First-principles data

Within HSE06, P42/nmc-phase Hf₀.₇₅Zr₀.₂₅O₂ whose cation sites are 6.25% Sc and whose O sites are 1.56% vacant, the vacancies compensating the dopant (relaxed lattice parameters and positions (zero stress), one Hf₂₃Zr₇Sc₂O₆₃ SQS, no configurational averaging) (remark: not checked against measurements) is found to have a mean high-frequency relative permittivity of 4.50.

Within RPBE-D3//r2SCAN+rVV10, SiH₂Cl₂ adsorbate on non-crystalline InGaZnO₄ with an areal density of 6.9 OH groups per nm² (coverage 0.86 per nm², reacted: split into SiH2Cl (on O) and Cl (on Ga), 1 Si-Cl bond opened) (remark: not checked against measurements; one small patch, and a learned potential made the glass; the surface is metastable, as it has a lower form; other products may be lower) is found to have a reaction energy for chemisorption from the gas, with reaction at the surface (negative = exothermic) of -2.16 eV.

Within GGA-PBEsol, C substituting Si at the Σ3 (112)[11̄0] symmetric tilt GB in Fm3̄m fluorite CoSi₂ (areal solute density 1/1.04 nm⁻²) (remark: not checked against measurements) is found to have a minimum segregation energy over all sites, relative to a substitutional site in bulk CoSi₂ (negative if bound) of -0.85 eV.

Within PBE0-D3(BJ), the gas-phase reaction Hf(NMe2)3(OEt) → HfH(NMe2)3 + MeCHO (remark: not checked against measurements) is found to have an enthalpy change of the reaction at 298 K of 232.0 kJ/mol and a molar reaction entropy Δ_rS_m at 298 K and 1 bar of 150 J/(mol K).

Within r²SCAN, an O vacancy with added Cl near the interface of amorphous SiO2 on amorphous InGaZnO4 (model 2) (2.3 Å into the amorphous InGaZnO4 from interface 1) (remark: one site in one model; the defect moves or rebonds away from this site; an unsure charge correction; a lower structure may be missing; not checked against measurements) is found to have a detachment energy of chlorine as a free atom when the Fermi level lies at the valence band edge of amorphous InGaZnO₄ of 0.42 eV, a binding energy with respect to atomic Cl (positive = exothermic binding) at E_F = E_V + E_g/2 of amorphous InGaZnO₄ of 1.17 eV and a binding energy E_b referenced to an isolated Cl atom, positive for a bound state, for the Fermi level at the conduction band minimum of amorphous InGaZnO₄ of 1.93 eV.

Within r²SCAN, a Zn atom (bonded to 4 O; 3.20 Å from the defect) at an O vacancy holding one H (charge +1; as H on metal; the missing O was bonded to 4 Zn; nearest metals Zn at 1.8 Å, Zn at 2.0 Å, Zn at 2.5 Å, Zn at 3.0 Å and Ga at 3.0 Å) in amorphous Ga-Zn mixed oxide with a molar Ga-to-Zn ratio of 1:2 (remark: not checked against measurements; a learned potential made the glass; without the cell's charged background, about 0.2 eV higher per unit of positive charge; with the core hole its sign may differ) is found to have an initial-state Zn 1s core-level shift (CLS) from the mean Zn binding energy in the defect-free film of 0.40 eV and a defect-induced initial-state shift in the Zn 1s binding energy of the same atom of -0.03 eV.

atomic Br adsorbed on hydroxylated anatase TiO2(001), with 4.7 terminal OH per nm² (θ = 0.78 nm⁻²) was studied in r2SCAN+rVV10 (remark: not checked against measurements; the real surface's reconstruction is left out), where its energy of adsorption, negative when adsorption is favorable equals -0.57 eV and its E(adsorbate/surface) − E(surface) − ½E(Br₂) equals 0.60 eV.

Within r2SCAN with HSE06 band edges, a Ce atom occupying a Zn lattice site in wurtzite zinc oxide (remark: such peaks were too low in GaN; not checked against measurements) is found to have an emission peak energy for radiative hole capture in charge state +1 of 1.16 eV.

Within scalar-relativistic CCSD(T), an isolated pair of neutral Y and Nb atoms (lowest electronic state found, relative to the separate atoms) (remark: not checked against measurements) is found to have a pair interaction energy at an interatomic distance of 0.9 Å of 312.5 eV, a pair interaction energy at an interatomic distance of 1 Å of 198.8 eV, a pair interaction energy at an interatomic distance of 1.1 Å of 126.1 eV, a pair interaction energy at an interatomic distance of 1.2 Å of 80.51 eV, a pair interaction energy at an interatomic distance of 1.3 Å of 51.13 eV and a pair interaction energy at an interatomic distance of 1.4 Å of 31.61 eV.

Within GGA-PBEsol, wurtzite AlN with La on 33.3% of the cation sites ((0001) film at -1% biaxial strain, one quasi-random Al32La16N48 cell) (remark: the same calculation in r2SCAN+rVV10 missed its lab check) is found to have a high-frequency relative permittivity ε_∞ perpendicular to c of 6.71 and an ion-clamped dielectric constant parallel to c of 6.69.

An O atom (bonded to 3 Ga and 1 Zn; 3.08 Å from the defect) at an O vacancy holding one H (charge +1; as H on metal; the missing O was bonded to 1 Ga and 3 Zn; nearest metals Ga at 1.7 Å, Zn at 2.1 Å, Zn at 2.1 Å, Zn at 2.3 Å and Ga at 3.0 Å) in amorphous indium gallium zinc oxide with an atomic ratio of In:Ga:Zn = 1:3:2 was studied in r²SCAN (remark: not checked against measurements; a learned potential made the glass; without the cell's charged background, about 0.2 eV higher per unit of positive charge; with the core hole its sign may differ), where its initial-state O 1s core-level shift (CLS) from the mean O binding energy in the defect-free film equals 0.94 eV and its defect-induced initial-state shift in the O 1s binding energy of the same atom equals 0.10 eV.

dissociative electron ionisation of isolated TeO₂(OH)₂ (products: TeO₂(OH), OH⁺, 2 e⁻) was studied in PBE0-D3(BJ)//ωB97X-D3(BJ) (remark: not checked against measurements), where its 0 K thermochemical threshold energy equals 15.55 eV.

Within r2SCAN+rVV10, a Ni interstitial defect in 2H-molybdenum disulfide (#194) (remark: a lower state may be missing) is found to have a no. of unpaired e⁻ (charge +1) of 1, a no. of unpaired e⁻ (charge 0) of 0.0 and a m_loc(Ni), q = +1, PAW-sphere projection of 0.36 μ_B.

the dissociation of CH₂NH₂* into CH₂* and NH₂* on Mo/N-terminated β-Mo₂N(001) was studied in optB88-vdW//rev-vdW-DF2 (remark: the same calculation in rev-vdW-DF2 missed its lab check; the program warned about an electronic state), where its intrinsic activation energy of the surface step, from the adsorbed reactant equals 1.20 eV.

SiH₄ on Si(111) whose top Si atoms each carry one OH (not dissociated, surface concentration 0.87E14 cm-2) was studied in RPA@PBEsol//r2SCAN+rVV10 (remark: not checked against measurements; an idealized termination), where its energy of adsorption, negative when adsorption is favorable equals -0.14 eV.

Within r2SCAN+rVV10, a rutile TiO₂/SnO₂ (100) superlattice (1 and 1 cation planes in turn, stress-free, space group Cmm2, the ideal rutile cell's axes) (remark: not checked against measurements; undoped rutile TiO2 comes out much too soft) is found to have a mean Ti polar displacement ⟨u_a⟩ of 0.000 Å, a mean polar off-centring of titanium along the b axis of 0.000 Å and an average polar shift of Ti in the c direction of 0.113 Å.

Y-substituted wurtzite AlN (16.7% of all cation sites) with neighboring c-plane cation layers filled one by one (Al₄₀Y₈N₄₈ supercell, cell relaxed to zero stress, no domain walls) was studied in r2SCAN+rVV10 (remark: not checked against measurements), where its C11 equals 317 GPa, its C12 equals 121 GPa, its C13 equals 115 GPa, its C33 equals 311 GPa and its C44 equals 49 GPa.

Within r2SCAN-D4//PBE0-D3(BJ), the gas-phase reaction SeH(iPr) → SeH2 + propene (remark: not checked against measurements) is found to have an enthalpy change of the reaction at 298 K of 84.5 kJ/mol.

Within RPBE//r2SCAN+rVV10, the reaction Ru(dmbd)(CO)3 → Ru(dmbd)(CO)2* + CO (neutral ligand's displacement; dmbd = 2,3-dimethylbutadiene) on hydroxylated α-Al₂O₃(0001) with 15.3 bridging OH/nm² (surface supercell of 1.37 nm²) (remark: not checked against measurements) is found to have an adsorption energy before reaction (negative if bound) of 0.29 eV, an energy change on going from the separated reactants to the separated products of 1.74 eV, a reaction energy at the most stable site found, from separated reactants to separated products of 1.72 eV, a reaction energy excluding product desorption (separated reactants to adsorbed products) of 1.83 eV and a desorption energy E_des (gaseous product) of -0.09 eV.

Within RPBE on rescaled PBEsol geometries, a freestanding 0.8-nm-thick (110)-oriented thin film of CoAl (cobalt aluminide) (#221) (thickness: 4 atomic layers, top-side adsorbate: ordered Cl at 8.9 atoms/nm², temperature: 300 K, transport direction: [11̄0]) (remark: not checked against measurements; the adsorbed atoms are so close that they probably repel and overlap) is found to have a ballistic conductance per unit width at E − E_F = -0.2 eV of 5.30 G₀/nm, a ballistic conductance per unit width at E − E_F = -0.1 eV of 4.28 G₀/nm, a ballistic conductance per unit width at E − E_F = +0.1 eV of 3.23 G₀/nm and a ballistic conductance per unit width at E − E_F = +0.2 eV of 2.93 G₀/nm.

Within r²SCAN, Ru-site Si at the [11̄0] symmetric tilt Σ3 (112) grain boundary in CsCl-type RuAl (areal solute density 1/0.87 nm⁻²) (remark: not checked against measurements; the host has moments that may be an artifact) is found to have a minimum segregation energy over all sites, relative to a substitutional site in bulk RuAl (negative if bound) of -0.85 eV.

Coᵢ migration in Zr (zirconium) (#194) was studied in optB86b-vdW on r2SCAN geometries (remark: not checked against measurements; a lower path may be missing; activation energies built on it missed their lab check), where its activation energy for migration in the [001] direction equals 0.36 eV and its 3D migration barrier equals 0.36 eV.

Within r2SCAN+rVV10, pseudomorphic Pt/Rh(111) (remark: this method missed its lab check on wetting; the slab's magnetism may be an artefact) is found to have a ΔE per atom for adding monolayer 1 from unstrained bulk metal (< 0 for wetting) of -0.37 eV, an energy cost per atom of growing monolayer 2 from strain-free bulk metal of 0.06 eV, an energy cost per atom of growing monolayer 3 from strain-free bulk metal of 0.07 eV, a γ(1 ML/substrate) − γ(bare substrate), with μ_metal = E_bulk of -0.97 J/m^2, a monolayer binding energy per adatom, relative to atoms in vacuum, for the first ML (> 0 if bound) of 6.48 eV and an energy of the substrate-capped first monolayer relative to the uncapped overlayer, per film atom of 0.43 eV.

Within r2SCAN+rVV10, scandium-doped ZrO₂ in the polar Pca2_1 phase, Sc on 6.25% of cation sites with compensating V_O on 1.56% of O sites ((001)-oriented film at +3% epitaxial strain, biaxial, one Zr₃₀Sc₂O₆₃ special quasirandom structure, uniform switching in which polar layers become spacers and vice versa) is found to have a transition-state cell volume normalised by the number of cation sites of 35.56 Å^3 and a calculated energy band gap (at the transition state) of 3.9 eV.

Within PBE0-D3(BJ)/SMD//B3LYP-D4, the aqueous cleavage of the Zn-O bond of Zn(OH)(H2O)2-OZn(OH)(H2O)2 (a cluster model of an oxide of In, Ga, Zn or Sn, such as IGZO or ITO) by HO2⁻ (keeping its O-O bond) (3 extra explicit H2O, [etchant] = 1 M, incoming ligand coordinates to the metal first) (remark: this method missed its lab check; the change with temperature is unreliable; the metal has fewer neighbors than in many solids, so may react far more easily than its film; the metal may hold too few waters; ωB97M-V's barriers on metals are below measured ones; forms with a further bridge, which can be much lower, were left out) is found to have a log10 k (Eyring, per bond, k in s⁻¹, 80 °C, 1 M etchant) of 9.0.

Within HSE06, an Ag atom occupying a Si lattice site in 3C-silicon carbide is found to have a 300 K emission peak width (FWHM) for capture of a VBM hole by the -1 charge state of 0.37 eV.

the transition state of the gas-phase reaction Hf(CH3O)(MeCp)2(CH3) + HOSiH2OSiH2OH → Hf(OSiH2OSiH2OH)(CH3O)(MeCp)2 + CH4 (singlet path; second reactant: a molecular model of a pair of neighbouring silanols; surface modeled: silica) was studied in ωB97X-D3(BJ), where its length of the developing hydrogen–carbon bond equals 1.56 Å and its MBO of the forming H–C bond equals 0.28.

Within scalar-relativistic MP2, a free pair of neutral yttrium and thallium atoms (lowest-lying state found, measured from the free-atom dissociation limit) (remark: not checked against measurements) is found to have a pair interaction energy at an interatomic distance of 0.45 Å of 5159.0 eV, a pair interaction energy at an interatomic distance of 0.5 Å of 3677.6 eV, a pair interaction energy at an interatomic distance of 0.6 Å of 2014.1 eV, a pair interaction energy at an interatomic distance of 0.7 Å of 1185.1 eV, a pair interaction energy at an interatomic distance of 0.8 Å of 715.6 eV and a pair interaction energy at an interatomic distance of 0.9 Å of 439.4 eV.

Within harmonic transition-state theory on RPBE//rev-vdW-DF2, the reaction CH3CH2CHC* → CH3CHCHC* + H* on Rh(111) is found to have a log10 of the rate constant of the forward reaction in s⁻¹ at 200 °C of 4.4, a log10 of the rate constant of the forward reaction in s⁻¹ at 300 °C of 5.9, a log10 of the rate constant of the forward reaction in s⁻¹ at 400 °C of 6.9 and a lg(k_rev/s⁻¹) at 300 °C, site-normalised, unit coverages of 7.5.

the fragmentation of adsorbed CHCCHCHC into CCHCHC and CH adspecies on Si-terminated NbSi₂(101̄2) was studied in harmonic transition-state theory on rev-vdW-DF2 (remark: this method missed its lab check on barriers; the saddle has no imaginary mode on a rigid slab; the barrier may be too low, as DFT didn't follow the whole path), where its log10 of the rate constant of the forward reaction in s⁻¹ at 200 °C equals -2.1, its log10 of the rate constant of the forward reaction in s⁻¹ at 300 °C equals 0.6, its log10 of the rate constant of the forward reaction in s⁻¹ at 400 °C equals 2.4 and its lg(k_rev/s⁻¹) at 300 °C, site-normalised, unit coverages equals -2.6.

Within r2SCAN with spin–orbit coupling + Boltzmann transport with a constant mean free path, Nb3Rh (Pm-3n) (r2SCAN structure) (remark: not checked against measurements) is found to have a three-axis-averaged transverse orbital Δρ/ρ(0) at Bℓ = 100 T nm (ℓ the mean free path) of 1.5 %, a three-axis-averaged transverse orbital Δρ/ρ(0) at Bℓ = 1000 T nm (ℓ the mean free path) of 28 %, a longitudinal orbital MR ratio [ρ(B) − ρ(0)]/ρ(0) at Bℓ = 100 T nm, three-axis mean of 0.76 % and a longitudinal orbital MR ratio [ρ(B) − ρ(0)]/ρ(0) at Bℓ = 1000 T nm, three-axis mean of 7.3 %.

Within PBE0-D3(BJ)/SMD//B3LYP-D4, the aqueous cleavage of the Si-Sn bond of SiF3-SnH3 (a cluster model of SiGeSn) by F⁻ (3 further explicit waters, etchant at 1 mol/L, associative path) (remark: this method missed its lab check; rough, as its top isn't a saddle) is found to have a ΔG‡(25 °C, largest rise from reactants or any earlier minimum) of 31.6 kJ/mol and a log10 k (Eyring, per bond, k in s⁻¹, 25 °C, 1 M etchant) of 7.3.